{"compound": "tetragonal BaSc2As2 (100) surface", "space_group": "#139", "system": "8.8 Å thick film", "method": "PBEsol", "mean distance to the nearest neighbour [Å]": 2.781, "distance between the film's outermost nuclei [Å]": 6.823, "shortest distance between two atoms [Å]": 2.596}
{"compound": "VIr2Co", "space_group": "P4/mmm", "system": "Nb substituting for V, 1 in 8", "method": "AM05", "density of states within about 0.4 eV of the Fermi level [states/eV per atom]": 0.731}
{"compound": "Ga5PAs2Sb2", "space_group": "Cm", "system": "(010) surface, 6.1 Å film", "method": "PBEsol+D3(BJ)", "electron affinity [eV]": 4.69}
{"compound": "monoclinic ordered SrS0.8Se0.2 (100) surface", "space_group": "#12", "system": "12.3 Å thick film", "method": "HSE06", "ionization energy [eV]": 3.98}